DFT results

Task: estimate the DFT (PBEsol) result for the tin lead sulfide SnPb2S3 (Immm, No. 71) (+1.5% biaxial strain in the (001) plane).
Answer: lattice constant a 4.194 Å, lattice constant b 5.938 Å, lattice constant c 12.27 Å, density 6.841 g/cm³, mean distance to the nearest neighbour 2.910 Å and shortest distance from Pb to its first shell of neighbours 2.936 Å

Q: What does DFT (PBE) give for greenockite (cadmium sulphide) (at 3 GPa)?
A: The lattice constant a is 4.127 Å, the lattice constant c is 6.719 Å, the density is 4.842 g/cm³, the mean distance to the nearest neighbour is 2.523 Å, the shortest distance from Cd to its first shell of neighbours is 2.523 Å and the longest distance from Cd to its first shell of neighbours is 2.529 Å.
Experiment gives CdS (greenockite, P63mc) at ambient pressure a density of 4.8 g/cm³ (specific gravity of mineral). Experiment gives CdS (wurtzite, P63mc) at ambient pressure a = 4.135, c = 6.712 Å (298 K, X-ray diffraction).